DFT results

bulk GaSb (F-43m) in which Mg substitutes for 6.25% of the Ga (N_Mg = 1.1×10²¹ cm⁻³), periodic array of neutral dopants, at the undoped r2SCAN+rVV10 lattice, no spin-orbit coupling by r²SCAN (remark: not checked against measurements) -> penetration of the Fermi level into the valence band of the impurity-free host with as many holes in a uniform negative background 0.385 eV
Si<sub>3</sub>Ge (P-4m2) doped with thallium to 7.5×10²⁰ cm⁻³ (6.25% of the germanium sites), ordered alloy, periodic array of neutral dopants, at the undoped r2SCAN lattice, no spin-orbit coupling by LAK on r²SCAN geometries (remark: not checked against measurements) -> penetration of the Fermi level into the valence band of the impurity-free host with as many holes in a uniform negative background 0.278 eV
bulk BAs (F-43m) in which Ge substitutes for 3.12% of the As (N_Ge = 1.1×10²¹ cm⁻³), periodic array of neutral dopants, at the undoped r2SCAN lattice, no spin-orbit coupling by LAK on r²SCAN geometries (remark: not checked against measurements) -> E<sub>VBM</sub> − E<sub>F</sub> 0.371 eV, ε<sub>c</sub> − ε<sub>F</sub> 2.018 eV
In-doped Si (Fd-3m, 3.9×10²⁰ cm⁻³, 0.781 at.% substitutional In), periodic array of neutral dopants, at the undoped r2SCAN lattice, no spin-orbit coupling by LAK on r²SCAN geometries (remark: not checked against measurements) -> penetration of the Fermi level into the valence band of the impurity-free host with as many holes in a uniform negative background 0.163 eV
BP (F-43m) with Si on 3.12% of the P sites (1.3×10²¹ cm⁻³), periodic array of neutral dopants, at the undoped r2SCAN lattice, no spin-orbit coupling by r²SCAN (remark: not checked against measurements) -> penetration of the Fermi level into the valence band of the impurity-free host with as many holes in a uniform negative background 0.357 eV
lithium-doped ZnSe (F-43m) with a dopant concentration of 3.4×10²⁰ atoms/cm³ (1.56% of the zinc replaced), periodic array of neutral dopants, at the undoped r2SCAN lattice, no spin-orbit coupling by TASK on r²SCAN geometries (remark: not checked against measurements) -> Fermi level depth below the valence band maximum (undoped host, rigid-band approximation, same hole concentration) 0.092 eV, Fermi-level DOS of the undoped crystal in the rigid-band approximation (RBA) at the same hole density p 5.7e+21 per eV per cm³
Si (Fd-3m) with Be on 0.781% of the Si sites (3.9×10²⁰ cm⁻³), periodic array of neutral dopants, at the undoped r2SCAN lattice, no spin-orbit coupling by HSE06 on r²SCAN geometries (remark: not checked against measurements) -> Fermi level depth below the valence band maximum (undoped host, rigid-band approximation, same hole concentration) 0.254 eV, Fermi-level DOS of the undoped crystal in the rigid-band approximation (RBA) at the same hole density p 4.7e+21 per eV per cm³
Si<sub>3</sub>Ge (space group P-4m2) with 12.5% of the Ge atoms replaced by Tl (1.5×10²¹ cm⁻³), ordered alloy, periodic array of neutral dopants, at the undoped r2SCAN lattice, no spin-orbit coupling by TASK on r²SCAN geometries (remark: not checked against measurements) -> E<sub>VBM</sub> − E<sub>F</sub> 0.442 eV, ε<sub>c</sub> − ε<sub>F</sub> 0.879 eV
Ge (Fd-3m) with Cd on 3.12% of the Ge sites (1.4×10²¹ cm⁻³), periodic array of neutral dopants, at the undoped r2SCAN lattice, no spin-orbit coupling, conduction band edge taken at L by LAK on r²SCAN geometries (remark: not checked against measurements) -> Fermi level depth below the valence band maximum (undoped host, rigid-band approximation, same hole concentration) 0.717 eV, Fermi-level DOS of the undoped crystal in the rigid-band approximation (RBA) at the same hole density p 7e+21 per eV per cm³
GaAlAs<sub>2</sub> (P-4m2) doped with zinc to 3.4×10²⁰ cm⁻³ (3.12% of the aluminum sites), ordered alloy, periodic array of neutral dopants, at the undoped r2SCAN lattice, no spin-orbit coupling by TASK on r²SCAN geometries (remark: not checked against measurements) -> penetration of the Fermi level into the valence band of the impurity-free host with as many holes in a uniform negative background 0.126 eV
SiGe (F-43m) with Zn on 6.25% of the Si sites (1.5×10²¹ cm⁻³), ordered alloy, periodic array of neutral dopants, at the undoped r2SCAN lattice, no spin-orbit coupling by r²SCAN (remark: not checked against measurements) -> Fermi level depth below the valence band maximum (undoped host, rigid-band approximation, same hole concentration) 0.673 eV, Fermi-level DOS of the undoped crystal in the rigid-band approximation (RBA) at the same hole density p 7.8e+21 per eV per cm³
GaAlAs2 (P-4m2) with Zn on 12.5% of the Al sites (1.4×10²¹ cm⁻³), ordered alloy, periodic array of neutral dopants, at the undoped r2SCAN lattice, no spin-orbit coupling by LAK on r²SCAN geometries (remark: not checked against measurements) -> E<sub>VBM</sub> − E<sub>F</sub> 0.257 eV, ε<sub>c</sub> − ε<sub>F</sub> 1.965 eV
GaP (F-43m) with Si on 6.25% of the P sites (1.5×10²¹ cm⁻³), periodic array of neutral dopants, at the undoped r2SCAN lattice, no spin-orbit coupling by TASK on r²SCAN geometries (remark: not checked against measurements) -> penetration of the Fermi level into the valence band of the impurity-free host with as many holes in a uniform negative background 0.353 eV
γ-polytype InSe (R3m) where Cd occupies 2% of the In sites, dopant density 3.4 × 10²⁰ cm⁻³, bulk layered crystal, periodic array of neutral dopants, site beside 3 Se and 1 In (in its layer's upper half, along z), at the undoped r2SCAN+rVV10 lattice, site symmetry 3m, no spin-orbit coupling by r²SCAN on r²SCAN+rVV10 geometries (remark: not checked against measurements; another form is close in energy, and other methods may prefer it) -> E<sub>VBM</sub> − E<sub>F</sub> 0.226 eV, ε<sub>c</sub> − ε<sub>F</sub> 1.028 eV
BP (F-43m) with Ge on 6.25% of the P sites (2.7×10²¹ cm⁻³), periodic array of neutral dopants, at the undoped r2SCAN lattice, no spin-orbit coupling by r²SCAN (remark: not checked against measurements) -> Fermi level depth below the valence band maximum (undoped host, rigid-band approximation, same hole concentration) 0.552 eV, Fermi-level DOS of the undoped crystal in the rigid-band approximation (RBA) at the same hole density p 7.8e+21 per eV per cm³
γ-InSe (R3m) with P on 3.12% of the Se sites (5.3×10²⁰ cm⁻³), bulk layered crystal, periodic array of neutral dopants, site beside 3 In (in its layer's lower half, along z), at the undoped r2SCAN+rVV10 lattice, site symmetry 3m, no spin-orbit coupling by TASK on r²SCAN+rVV10 geometries (remark: not checked against measurements; another form is close in energy, and other methods may prefer it) -> Fermi level depth below the valence band maximum (undoped host, rigid-band approximation, same hole concentration) 0.325 eV, Fermi-level DOS of the undoped crystal in the rigid-band approximation (RBA) at the same hole density p 2.8e+21 per eV per cm³